Mg2Pd2TeSeO12 in C2, #5; MACE-MPA-0 (machine-learned potential); Voigt–Reuss–Hill shear modulus: 55.62 GPa; VRH Young's modulus: 142.9 GPa; polycrystalline Poisson's ratio ν (Hill average): 0.284; speed of sound (longitudinal, polycrystalline): 5.896 km s⁻¹; polycrystalline transverse sound velocity: 3.236 km s⁻¹; ΘD (elastic): 476.3 K
NbSn2Se6 in C2/m, #12, under an applied pressure of 1 GPa; optB88-vdW; electronic DOS in a window of about ±0.2 eV centered on the Fermi energy: 0.255 states/eV per atom
ordered Zn0.5Cd0.5S0.5Se0.25Te0.25 in Ama2, #40; GAM; E_f: -0.5 eV per atom
Hg2MgTe3 in P-3m1; HSE (remark: without LO-TO splitting); highest-frequency Γ mode without LO–TO splitting: 187 1/cm
NbTiMoSe6 in P3m1, #156; HSE; total magnetic moment per atom: 0.1 μB per atom
GaAlSTeSe in P1, #1, P1 configuration, 43% heteroatomic pairs; r²SCAN; volume: 27 Å³ per atom
CI5NS2 in P-1, #2; HSE06+D3; volume: 40 Å³ per atom
Mn4GeC2As in P-6m2; r²SCAN (remark: doubtful); E_f: -0.1 eV per atom
NiAs-type aluminum arsenide in P6_3/mmc, #194; AM05; electronic DOS in a window of about ±0.2 eV centered on the Fermi energy: 0.205 states/eV per atom; average Fermi velocity: 6.835 10⁵ m/s
Sr2PbH8 in C2/m, #12; MACE-MPA-0 (machine-learned potential); softest optical mode frequency at q = 0 (negative if unstable): -88.24 1/cm
Ba2SH2 in I4/mmm, #139; SCAN0; strong-absorption edge at α = 10 × 10⁴ cm⁻¹: 4.917 eV; 589 nm reflectivity: 11.78 %; n at 589 nm: 2.045; absorption index k at 589 nm: 0.000; n at 193 nm: 2.676; absorption index k at 193 nm: 0.762
Ir3Co4 in R3m, #160; LDA; electronic DOS in a window of about ±0.2 eV centered on the Fermi energy: 1.272 states/eV per atom; spin polarisation in the vicinity of the Fermi level: -22.98 %; largest local spin magnetic moment μ_spin: 1.632 μB